Calculated properties

Calculations on cristobalite-type BPO4 (I-4) with r²SCAN (remark: with a line 85% as strong at 925 cm⁻¹) yield a wavenumber of the most intense infrared band in the 770–1250 cm⁻¹ region of 1078 cm^-1.